When Ni3Sb in Pm-3m is calculated with DFT-PBEsol, the density of states within about 0.2 eV of the Fermi level is 0.890 states/eV per atom, the mean Fermi velocity is 2.741 10⁵ m/s, the Drude plasma energy (mean over directions) is 4.167 eV and the resistivity times mean free path, ρλ (mean over directions) is 8.471 10⁻¹⁶ Ω m².
We ran DFT-PBEsol on Ga3AsSb2 in P3m1 (at 6 GPa) and found that its density of states within about 0.2 eV of the Fermi level is 0.029 states/eV per atom.
We ran DFT-HSE06 on RhCuAl4 in P3m1 and found that its density of states within about 0.2 eV of the Fermi level is 0.317 states/eV per atom.
When CaAlSi in P4/nmm, #129 is calculated with N12, the density of states within about 0.2 eV of the Fermi level is 0.612 states/eV per atom, the shear modulus (Hill average) is 41.06 GPa, the Young's modulus (Hill average) is 100.8 GPa, the elastic constant C11 is 106.5 GPa, the elastic constant C12 is 40.03 GPa and the elastic constant C13 is 38.47 GPa.
When Nb2Mo2CN2 in Imm2 is calculated with SG4, the density of states within about 0.2 eV of the Fermi level is 0.423 states/eV per atom.
We ran r²SCAN+SOC on MgPtPdAl in F-43m and found that its density of states within about 0.2 eV of the Fermi level is 0.368 states/eV per atom and its mean Fermi velocity is 8.718 10⁵ m/s.
When Cu3Au-type TiIr₃ (+2% biaxial strain in the (111) plane) is calculated with DFT-HSE06, the density of states within about 0.2 eV of the Fermi level is 0.511 states/eV per atom, the mean Fermi velocity is 5.521 10⁵ m/s, the energy relative to the unstrained cell is 25.95 meV/atom and the mean in-plane stress, positive in tension is 13.99 GPa.
We ran r²SCAN+rVV10 on ZrTe₂ (zirconium ditelluride) in R3̄m, #166 (-1.2% uniaxial strain along [11-20]) and found that its density of states within about 0.2 eV of the Fermi level is 0.229 states/eV per atom and its mean Fermi velocity is 4.541 10⁵ m/s.
We ran MS-B86bl on MgLaCu₂ in R3̄m, #166 and found that its density of states within about 0.2 eV of the Fermi level is 0.706 states/eV per atom and its mean Fermi velocity is 4.655 10⁵ m/s.
We ran DFT (LDA) on Zr₃Ag in Pm3̄n, #223 and found that its density of states within about 0.2 eV of the Fermi level is 1.333 states/eV per atom.
When Zr₃Sn in Pm3̄m, #221 is calculated with PBEsol+SOC, the density of states within about 0.2 eV of the Fermi level is 1.274 states/eV per atom and the mean Fermi velocity is 3.044 10⁵ m/s.
When AgPt₃ in Pmmm, #47 is calculated with DFT (LDA), the density of states within about 0.2 eV of the Fermi level is 1.273 states/eV per atom and the mean Fermi velocity is 3.051 10⁵ m/s.
When La₂Zn₃ in P3̄m1, #164 is calculated with DFT-HSE06, the density of states within about 0.2 eV of the Fermi level is 0.662 states/eV per atom.
When Sc₃VRu₄ in P4/mmm, #123 is calculated with optB86b-vdW, the density of states within about 0.2 eV of the Fermi level is 0.501 states/eV per atom.
When Nb₄Pt in Fmmm, #69 is calculated with r²SCAN+rVV10, the density of states within about 0.2 eV of the Fermi level is 1.019 states/eV per atom.
We ran DFT-r2SCAN on Na₂PtP₂ in Cmcm, #63 and found that its density of states within about 0.2 eV of the Fermi level is 0.066 states/eV per atom.